First-principles data

Q: What does PBEsol give for a Cl_{O} center in α-PbO2 [Pbcn, orthorhombic] (1 in every 16 substituted)?
A: The substitution energy is 0.92 eV.

Q: What does SOGGA give for a hexagonal SrPd2Ga(10-10) slab [P6_3/mmc, hexagonal] (film 11.3 angstroms in thickness) (remark: doubtful: it includes the strain energy of another functional's geometry)?
A: The surface energy γ is 1.38 J/m².

Q: What does PBEsol give for orthorhombic Sc4TaP4N [Immm, orthorhombic]?
A: The cell volume per atom is 16.1 Å^3/atom.

Q: What does HSE06 give for a Sb_{Ni}⁰ center (site 1 of 2) in hexagonal Ni6InSb [P-6m2, hexagonal] (24 atoms/cell)?
A: The density of electronic states g(E) within roughly 0.4 eV on either side of the Fermi level is 0.430 states/eV per atom.

Q: What does LAK give for trigonal Ta3Nb4C3N4 [P3m1, trigonal]?
A: The density of electronic states g(E) within roughly 0.4 eV on either side of the Fermi level is 0.449 states/eV per atom.

Q: What does r2SCAN give for a Ge_{Si} center in monoclinic BaAg2SiSTe3 [Cm, monoclinic] (1 in every 4 substituted)?
A: The cell length a is 9.169 Å, the lattice parameter b is 10.43 Å, the unit-cell edge length c is 6.679 Å, the average distance from the impurity site to its closest neighbour is 2.218 Å and the change in average atomic volume is 0.548 %.

Task: estimate the HSE06 result for tetragonal Mg2Co2Ge [P4/mbm, tetragonal] (remark: doubtful).
Answer: E_f -0.04 eV per atom

Task: estimate the vdW-DF3-opt1 result for a Bi_{Mo} center in γ-MoC [P-6m2, hexagonal] (1 in every 18 substituted).
Answer: density of electronic states g(E) within roughly 0.4 eV on either side of the Fermi level 0.282 states/eV per atom

Q: What does r²SCAN+D3(BJ)-ATM give for a tetragonal Zr6PtPd(100) slab [I4/mmm, tetragonal] (film 9.3 angstroms in thickness) (remark: doubtful: it includes the strain energy of another functional's geometry)?
A: The surface energy γ is 1.86 J/m².

Task: estimate the r2SCAN result for a tetragonal Ca4FeO5(100) slab [I4/m, tetragonal] (film 14.7 angstroms in thickness).
Answer: electron affinity 0.97 eV

Q: What does HSE12 give for an orthorhombic CrSbS3(001) slab [Pnma, orthorhombic] (film 18.8 angstroms in thickness)?
A: The magnetic moment per atom is 0.60 μ_B/atom.

Task: estimate the BEEF-vdW result for a tetragonal Nb4VGa3(101) slab [I4/mcm, tetragonal] (film 6.7 angstroms in thickness).
Answer: vacuum work function 4.03 eV

Q: What does PBEsol+DMFT give for orthorhombic TaRuP [Pnma, orthorhombic]?
A: The largest lasting magnetic moment of any d shell in the paramagnetic regime is 0.049 μB and the highest instantaneous on-site magnetic moment of the d electrons is 1.458 μB.

Task: estimate the optB86b-vdW result for the (10-11) surface of Ta2Mo5 [R-3m] (11.4 Å film).
Answer: density of electronic states g(E) within roughly 0.2 eV on either side of the Fermi level 0.781 states/eV per atom

Q: What does EAM (force field) give for monoclinic CoNi4Cu2 [C2/m, monoclinic]?
A: The B_0 is 163 GPa.

Q: What does r²SCAN+D3(BJ)-ATM give for a B_{C} center in rhombohedral CdCN2 [R-3m, rhombohedral] (1 in every 16 substituted)?
A: The substitution energy is 0.38 eV.

Task: estimate the HSE06 result for tetragonal YbCuAs2 [P4/nmm, tetragonal].
Answer: density of electronic states g(E) within roughly 0.4 eV on either side of the Fermi level 0.491 states/eV per atom

Task: estimate the LDA result for Ta2CrSe4Te2 [P3m1] (remark: not the ground state; doubtful).
Answer: density of electronic states g(E) within roughly 0.4 eV on either side of the Fermi level 0.650 states/eV per atom

Q: What does LDA give for a La_{Na}⁰ center (site 2 of 2) in monoclinic Na2LaBiTe4 [P2/m, monoclinic] (32-atom host supercell, chemical potentials taken from the elemental phases) (remark: doubtful: it includes the strain energy of another functional's geometry)?
A: The formation enthalpy is -0.65 eV.

Task: estimate the PBEsol result for a tetragonal CoNiCu3(110) slab [I4mm, tetragonal] (film 3.5 angstroms in thickness).
Answer: surface energy γ 2.20 J/m²

Q: What does B3PW91 give for trigonal TiSn3S6Se2 [P-3m1, trigonal]?
A: The calculated largest energy gap near the Fermi level is 1.542 eV and the calculated HOMO-LUMO gap is 1.542 eV.

Task: estimate the r2SCAN result for a monoclinic LiVTiSe4(010) slab [Cm, monoclinic] (film 3.5 angstroms in thickness) (remark: doubtful: it includes the strain energy of another functional's geometry).
Answer: surface energy γ 0.27 J/m²

Q: What does HSE06 give for the (10-10) surface of Zr3PdAu2Zn3 [P-62m] (12.9 Å film)?
A: The calculated bandgap energy is 0.00 eV.

Q: What does r²SCAN+rVV10 give for a Va_{Cu}⁰ center in tetragonal Ni4CuAl3 [P4/mmm, tetragonal] (32 atoms/cell)?
A: The density of electronic states g(E) within roughly 0.4 eV on either side of the Fermi level is 0.467 states/eV per atom.

Q: What does MACE-MPA-0 (machine-learned potential) give for a tetragonal Au4InSnSb2(100) slab [I4/mmm, tetragonal] (film 5.6 angstroms in thickness)?
A: The surface energy γ is 0.35 J/m².

Q: What does r2SCAN give for a monoclinic Y2Fe2CSn2(010) slab [C2/m, monoclinic] (film 8.1 angstroms in thickness)?
A: The magnetic moment per atom is 0.65 μ_B/atom.

Q: What does r2SCAN give for a Va_{Pd}⁰ center (site 5 of 5) in tetragonal HfPd14Al [P4/mmm, tetragonal] (32 atoms/cell)?
A: The density of electronic states g(E) within roughly 0.4 eV on either side of the Fermi level is 0.871 states/eV per atom.

Task: estimate the HSE06 result for a C_{i}⁰ center in rhombohedral BaPd2Bi3 [R-3m, rhombohedral] (24 atoms/cell).
Answer: density of electronic states g(E) within roughly 0.4 eV on either side of the Fermi level 0.365 states/eV per atom

Q: What does r2SCAN give for a Bi_{As} center (8-fold site) in monoclinic WAs2 [C2/m, monoclinic] (1 in every 24 substituted)?
A: The substitution energy is 1.72 eV.

Q: What does r2SCAN give for a tetragonal SrGaAlSe4(101) slab [P4/nbm, tetragonal] (film 4.8 angstroms in thickness)?
A: The ionisation energy is 5.84 eV.

Q: What does r²SCAN+D3(BJ) give for a Hg_{Zn} center in monoclinic Sr2RuZnO6 [C2/m, monoclinic] (1 in every 4 substituted)?
A: The density of electronic states g(E) within roughly 0.4 eV on either side of the Fermi level is 0.328 states/eV per atom, the electron spin polarization in an energy window around E_F is 91.83 %, the total spin magnetic moment of the cell is 8.002 μB and the maximum spin magnetic moment on a single atom is 1.241 μB.

Q: What does HSE06 give for a tetragonal TiVW(100) slab [P4/nmm, tetragonal] (film 6.2 angstroms in thickness)?
A: The vacuum work function is 3.67 eV.